Calculated properties

## In4 Mg3 Sc1 (space group I4/mmm, no. 139)
r²SCAN results
reflectance at a wavelength of 450 nm: 70 %
reflectance at a wavelength of 550 nm: 72 %
reflectance at a wavelength of 633 nm: 71 %
reflectance at a wavelength of 650 nm: 71 %

## As4 Cu1 Ir3 Sr2 (space group P-4m2, no. 115)
r²SCAN results
Ir–As nearest-neighbor distance: 2.47 angstrom
Cu–As nearest-neighbor distance: 2.54 angstrom
Sr–As nearest-neighbor distance: 3.27 angstrom

## Np1 O6 Rb2 Sr2 (space group C2/m, no. 12)
r2SCAN+U results
Sr quadrupolar coupling constant CQ (absolute value): 66.0 MHz
highest Sr NQR frequency: 11.0 MHz

## Ag1 Al1 Mg1 (space group Imma, no. 74)
r²SCAN results
small-sphere absorption in water over the 400–700 nm range: 9.5 μm²/μm³
small-sphere absorption in water over the 700–1350 nm range: 3.0 μm²/μm³